Calculated properties

Si substituting for Al (next to 4 As) in Ga2Al4N3As3 (space group P3m1) (1 in 12) was studied in HSE06 (remark: doubtful: it includes the strain energy of another functional's geometry), where its substitution energy E_sub equals 1.1 eV.
Within r²SCAN+D3(BJ), Sn substituting for In in InGa3Al2As6 (space group P1) (1 in 4) (remark: doubtful) is found to have a substitution energy E_sub of 1.2 eV.
Within LDA, the point defect P_N (site 1 of 4) in ordered Sc0.5Al0.5N (space group C2/m, monoclinic) (1 in 16) (remark: doubtful: it includes the strain energy of another functional's geometry) is found to have a substitution energy E_sub of 4.8 eV.
The point defect Ta_Nb (site 2 of 2) in Nb2C (space group Pnma, orthorhombic) (1 in 16) was studied in MACE-MPA-0 (machine-learned potential), where its substitution energy E_sub equals -0.1 eV.
Within MACE-MPA-0 (machine-learned potential), As substituting for Te (site 2 of 4) in W3VS4Te4 (space group P3m1) (1 in 16) (remark: doubtful: it includes the strain energy of another functional's geometry) is found to have a substitution energy E_sub of 0.0 eV.
Within AM05, the point defect Te_As (next to 3 Ga and 1 In) in InGa2PAs2 (space group Cm, monoclinic) (1 in 12) (remark: doubtful: it includes the strain energy of another functional's geometry) is found to have a substitution energy E_sub of 0.8 eV.
The point defect Hf_Sc in LaScTiIr2 (space group I-4m2, tetragonal) (1 in 5) was studied in PET-OMAD-S (machine-learned potential), where its substitution energy E_sub equals 0.0 eV.
The point defect Ta_Ca (11-fold site) in Ca2AuGe2 (space group C2/m, monoclinic) (1 in 12) was studied in MACE-MPA-0 (machine-learned potential), where its substitution energy E_sub equals 2.9 eV.